Computed values

formula & symmetry & system & functional & remark & isotropic ⁶⁹Ga hyperfine coupling a [MHz] & axial ⁶⁹Ga hyperfine coupling b (A∥ = a + 2b) [MHz] \\
\hline
wurtzite GaN & P63mc & Fe on Ga's site next to a vacancy of Ga, charge -2, spin 3, about C1 symmetry, nucleus: Ga with 4 N at 1.86 to 1.98 Å, 3.13 Å from the atom with the most spin, mean of 2 alike & HSE06 hybrid DFT & the isotropic part lacks core polarization & 12.9 & 1.42 \\